Calculated properties

formula; space group; system; method; remark; work function Φ [eV]
rhombohedral Ag3Cu2Al2; #160; (11-20) surface plane, 4.2 Å film; r2SCAN+SOC; -; 4.51
tetragonal Mg3Zn2In; #123; (110) surface plane, 9.2 Å film; r2SCAN; -; 3.79
tetragonal Ta3Ru2Al; #123; (110) surface plane, 4.2 Å film; HSE06; -; 4.39
Pt4S3Se5; -; nitrogen atom occupying a selenium lattice site (site 4 of 5) in a sheet, 20% N; LDA; doubtful; 5.29
AgCu9; P4/mmm; (110) surface, 7.3 Å film; vdW-DF2; -; 4.95
tetragonal ScHfN2; #123; (110) surface plane, 11.2 Å film; r2SCAN+D3(BJ)+SOC; -; 1.90
hexagonal VW2CN2; #187; (11-20) surface plane, 8.5 Å film; r2SCAN; -; 4.74
TiNi2CuAl2; Amm2; (010) surface, 8.5 Å film; MVS; -; 4.51
orthorhombic Y6Rh5Pd; #65; (010) surface plane, 7.2 Å film; HSE06; -; 3.53
Au2Al; -; (110) film, about 10 Å thick, with Hg for the outermost Au; LDA; -; 4.48
Mg4Y3Cu2; C2/m; (001) surface, 7.6 Å film; LDA; -; 3.34
tetragonal Sc3RhGa2; #123; (110) surface plane, 7.0 Å film; r2SCAN; -; 3.92
ScInAl2N4; C2/m; (010) surface, 7.6 Å film; LDA; -; 4.51
tetragonal Ti2InGa; #123; (110) surface plane, 8.1 Å film; r2SCAN+D3(BJ); -; 4.14
P; -; Te substituting for P in a sheet, 1 in 48; EV93; doubtful; 4.04
rhombohedral MgAu4CuAl2; #166; (10-10) surface plane, 3.9 Å film; HSE06; -; 4.19
Ti4Pd4Zn; I4/mmm; (001) surface, 7.6 Å film; HSE06; -; 4.02
rhombohedral Ti2Mo5; #166; (0001) surface plane, 12.7 Å film; HSE06; -; 3.95
rhombohedral SrRhZnIn; #160; (11-20) surface plane, 4.4 Å film; HSEsol; -; 3.14
tetragonal Cu8Ge; #139; (100) surface plane, 3.8 Å film; PBEsol; -; 4.28
orthorhombic TiTaW2; #44; (010) surface plane, 4.5 Å film; WC; -; 4.57
Pt4Ni5; -; (100)-cut slab, about 8 Å thick ({110} on the underlying cubic axes); PBEsol; -; 4.95
tetragonal SrCuGe; #109; (110) surface plane, 12.1 Å film; r2SCAN+D3(BJ)-ATM; -; 3.38
tetragonal Rh2ZnIn5; #84; (001) surface plane, 7.1 Å film; r2SCAN; -; 4.22